Calculated properties

Task: estimate the r²SCAN result for VRuRhGe (I-4m2).
Answer: average Bader charge of V 1.20 e, average Bader charge of Ru -0.60 e, average Bader charge of Rh -0.70 e and average Bader charge of Ge 0.10 e

Task: estimate the r²SCAN+rVV10 result for BaAg2SbAs (P4/nmm).
Answer: σ_abs/V for a small spherical nanoparticle in water at λ = 400–700 nm 15 μm²/μm³ and σ_abs/V for a small spherical nanoparticle in water at λ = 700–1350 nm 14 μm²/μm³

Q: What does r²SCAN give for Rb3TiF7 (P4/mbm)?
A: The bulk modulus is 29 GPa.

Q: What does r²SCAN give for CuTaSe3 (Pnma)?
A: The V/N is 22.5 Å^3/atom.

Q: What does r²SCAN+rVV10 shifted to the HSE06 gap give for Au2Cl3 (Fdd2)?
A: The long-wavelength limit of the optical refractive index n∞ is 2.65, the high-frequency dielectric constant is 7.01, the refractive index at 589 nm is 2.57, the long-wavelength refractive-index anisotropy is 0.499, the Δn at 589 nm is 0.519 and the absorption threshold for vertical transitions at α = 1 μm⁻¹ is 1.17 eV.

Q: What does r²SCAN+rVV10 give for Ba2Sr5Bi3O2 (I4/mmm)?
A: The (ρλ)_max (worst transport axis) is 319 ×10⁻¹⁶ Ω m² and the transport spin polarization Pt is 39 %.

Task: estimate the r²SCAN result for In5SnBi (P4/mmm).
Answer: unscreened free-electron (Drude) plasma energy 7.24 eV, unscreened plasma energy (minimum over polarisation directions) 7.11 eV, lowest-energy plasmon 11.43 eV, plasmonic quality factor −ε1/ε2 at 633 nm 1.6, solar absorptivity of the opaque material 16 % and visible light transmission (VLT) through a 10 nm film 16 %

Q: What does r²SCAN shifted to the HSE06 gap give for CuPtIrS4 (Imma)?
A: The long-wavelength limit of the optical refractive index n∞ is 3.68, the high-frequency dielectric constant is 13.6, the refractive index at 589 nm is 4.06, the long-wavelength refractive-index anisotropy is 0.153, the Δn at 589 nm is 0.182 and the absorption threshold for vertical transitions at α = 1 μm⁻¹ is 1.12 eV.

Q: What does r²SCAN give for CeAcPa2O8 (I-4m2)?
A: The E above hull is 48 meV/atom, the energy of cohesion is 7.49 eV per atom, the ρ is 9.29 g cm⁻³ and the ΔEf with SOC is -3.919 eV per atom.

Task: estimate the r²SCAN+rVV10 result for La5InSe8 (I-4).
Answer: first-order pressure coefficient of the electronic gap -69.8 meV/GPa, computed dE_g/d ln V 4.35 eV, computed volume deformation potential of the minimum direct band gap 3.17 eV and bulk modulus B 62.3 GPa

Q: What does r²SCAN+rVV10 give for Tl3PuSb2Se6 (C2/m)?
A: The V/N is 28.9 Å^3/atom.

Task: estimate the r²SCAN+rVV10 result for Ag3Te2 (P4mm).
Answer: CIE L* 59, CIELAB red-green coordinate a* -4, b* -10 and chroma C* 11